Task: estimate the r2SCAN+rVV10 result for CsCuHfSe2S (space group Cmcm).
Answer: quadrupole coupling size (Cu) 11.1 MHz, highest NQR line (Cu) 5.85 MHz, field gradient Vzz (Hf) -4.04 ×10²¹ V/m², field gradient's asymmetry (Hf) 0.88, quadrupole coupling size (Hf) 329 MHz and highest NQR line (Hf) 64.7 MHz

Q: What does DFT-r2SCAN give for tetragonal Sc$_2$TiN$_3$ (space group I4/mmm, No. 139)?
A: The quadrupole coupling size (Ti) is 22.3 MHz and the highest NQR line (Ti) is 4.77 MHz.

Q: What does DFT-r2SCAN give for SrCa2PdPt8 (space group R-3m)?
A: The quadrupole coupling size (Ca) is 0.284 MHz, the highest NQR line (Ca) is 0.061 MHz, the field gradient Vzz (Pd) is -8.75 ×10²¹ V/m², the field gradient's asymmetry (Pd) is 0.00, the quadrupole coupling size (Pd) is 140 MHz and the highest NQR line (Pd) is 41.9 MHz.

Q: What does DFT-r2SCAN give for orthorhombic BaPt$_3$GeP (space group Cmcm, No. 63)?
A: The quadrupole coupling size (Ge) is 41.9 MHz, the highest NQR line (Ge) is 6.84 MHz, the field gradient Vzz (P) is -4.15 ×10²¹ V/m² and the field gradient's asymmetry (P) is 0.76.

Task: estimate the DFT-r2SCAN result for monoclinic Rb$_4$K$_2$In$_2$O$_5$ (space group C2/m, No. 12).
Answer: quadrupole coupling size (In) 202 MHz and highest NQR line (In) 33.2 MHz

Q: What does DFT-r2SCAN give for orthorhombic CrCo$_2$Ni$_5$ (space group Pbam, No. 55)?
A: The quadrupole coupling size (Co) is 47.5 MHz and the highest NQR line (Co) is 10.1 MHz.

Task: estimate the DFT-r2SCAN result for monoclinic Sr$_2$BiInO$_6$ (space group P2$_1$/c, No. 14).
Answer: quadrupole coupling size (Bi) 31.6 MHz, highest NQR line (Bi) 5.03 MHz, field gradient Vzz (In) -1.32 ×10²¹ V/m², field gradient's asymmetry (In) 0.85, quadrupole coupling size (In) 24.7 MHz and highest NQR line (In) 3.86 MHz

Q: What does r2SCAN+rVV10 give for tetragonal Cu$_2$MnSiTe$_4$ (space group I-42m, No. 121)?
A: The quadrupole coupling size (Mn) is 18.4 MHz, the highest NQR line (Mn) is 5.51 MHz, the field gradient Vzz (Si) is 0.081 ×10²¹ V/m², the field gradient's asymmetry (Si) is 0.31, the field gradient Vzz (Te) is 41.6 ×10²¹ V/m² and the field gradient's asymmetry (Te) is 0.05.

Task: estimate the r2SCAN+rVV10 result for triclinic C$_{15}$H$_{13}$Br$_2$CoN$_5$S (space group P-1, No. 2).
Answer: quadrupole coupling size (S) 37.0 MHz and highest NQR line (S) 18.7 MHz

Task: estimate the DFT-r2SCAN result for monoclinic BiSc$_6$Se$_3$S$_2$ (space group C2/m, No. 12).
Answer: quadrupole coupling size (S) 1.43 MHz and highest NQR line (S) 0.779 MHz

Task: estimate the DFT-r2SCAN result for CaAs2O6 (space group P-31m).
Answer: quadrupole coupling size (As) 10.1 MHz, highest NQR line (As) 5.04 MHz, field gradient Vzz (O) -11.3 ×10²¹ V/m², field gradient's asymmetry (O) 0.86, quadrupole coupling size (O) 7.01 MHz and highest NQR line (O) 1.90 MHz

Task: estimate the r2SCAN+rVV10 result for tetragonal Rb$_2$Mg$_2$BiAs (space group P4mm, No. 99).
Answer: quadrupole coupling size (Bi) 163 MHz, highest NQR line (Bi) 27.1 MHz, field gradient Vzz (As) -2.04 ×10²¹ V/m², field gradient's asymmetry (As) 0.00, quadrupole coupling size (As) 15.3 MHz and highest NQR line (As) 7.66 MHz